{"compound": "amorphous-phase InGaZnO4", "system": "O atom (bonded to 2 Ga and 1 Zn; 3.43 Å from the defect) at an O vacancy holding one H (charge +1; as H on metal; the missing O was bonded to 2 Ga and 1 Zn; nearest metals Ga at 1.9 Å, Zn at 2.4 Å, Ga at 2.9 Å, Ga at 3.0 Å and In at 3.5 Å)", "method": "LAK on r2SCAN geometries", "remark": "such values missed their lab check; a learned potential made the glass", "¹⁷O QCC (C_Q) [MHz]": 5.73}